Ba2Ag4InGe3 [P-4m2, tetragonal] by PET-OMAD-S (machine-learned potential) => shear modulus (Hill average) 24.31 GPa, Young's modulus (Hill average) 64.32 GPa, elastic constant C11 93.25 GPa, elastic constant C12 28.83 GPa, elastic constant C13 54.50 GPa, elastic constant C33 86.65 GPa
Ta2V3Rh [R-3m, rhombohedral] by SevenNet-0 (machine-learned potential) => shear modulus (Hill average) 40.92 GPa, Young's modulus (Hill average) 115.5 GPa, elastic constant C11 264.7 GPa, elastic constant C12 188.4 GPa, elastic constant C13 181.4 GPa, elastic constant C33 327.7 GPa